First-principles data

1. non-crystalline In-Ga oxide of metal composition In:Ga = 3:1, O atom (bonded to 3 In and 1 Ga; 2.79 Å from the defect) at interstitial H (charge -1; as H on metal; nearest metals In at 1.8 Å, In at 2.2 Å, In at 2.5 Å, In at 3.0 Å and In at 3.1 Å): r²SCAN (remark: not checked against measurements; a learned potential made the glass; usually not the lowest form at this charge; without the cell's charged background, about 0.2 eV higher per unit of positive charge; with the core hole its sign may differ) initial-state contribution to the O 1s binding energy shift from the average over O atoms in the defect-free film 0.01 eV, ΔE_B(O 1s, initial state) with respect to the same site in the defect-free cell -0.14 eV
2. amorphous InGaZnO4 of low density (5.24 g/cm³), O atom (bonded to 2 In and 1 Ga; 3.35 Å from the defect) at an O vacancy holding one H (charge -1; as H on metal; the missing O was bonded to 1 In, 2 Ga and 1 Zn; nearest metals Zn at 1.6 Å, In at 2.0 Å, Ga at 2.3 Å, In at 3.2 Å and Ga at 3.4 Å): r²SCAN (remark: not checked against measurements; a learned potential made the glass; it may ionize in a larger cell; metals trap two of the electrons, and in HSE06 such forms are almost never as stable as charge +1; without the cell's charged background, about 0.2 eV higher per unit of positive charge; with the core hole its sign may differ) initial-state contribution to the O 1s binding energy shift from the average over O atoms in the defect-free film 0.16 eV, ΔE_B(O 1s, initial state) with respect to the same site in the defect-free cell -0.14 eV
3. amorphous phase of In-Ga-Zn-O with 3:1:2 cation stoichiometry, O atom (bonded to 4 In; 3.37 Å from the defect) at an O vacancy holding one H (charge +1; as H on metal; the missing O was bonded to 3 In; nearest metals In at 2.0 Å, In at 2.0 Å, In at 2.2 Å, Ga at 3.5 Å and Zn at 3.7 Å): r²SCAN (remark: not checked against measurements; a learned potential made the glass; without the cell's charged background, about 0.2 eV higher per unit of positive charge; with the core hole its sign may differ) initial-state contribution to the O 1s binding energy shift from the average over O atoms in the defect-free film 0.51 eV, ΔE_B(O 1s, initial state) with respect to the same site in the defect-free cell 0.17 eV
4. amorphous phase of In-Ga-Zn-O with 5:1:3 cation stoichiometry, O atom (bonded to 3 In and 1 Zn; 3.33 Å from the defect) at an O vacancy holding one H (charge +1; as H on metal; the missing O was bonded to 2 In and 2 Zn; nearest metals Zn at 1.7 Å, In at 2.5 Å, In at 2.7 Å, Zn at 2.8 Å and Ga at 3.1 Å): r²SCAN (remark: not checked against measurements; a learned potential made the glass; includes a lasting rearrangement of the glass; without the cell's charged background, about 0.2 eV higher per unit of positive charge; with the core hole its sign may differ) initial-state contribution to the O 1s binding energy shift from the average over O atoms in the defect-free film 0.36 eV, ΔE_B(O 1s, initial state) with respect to the same site in the defect-free cell -0.06 eV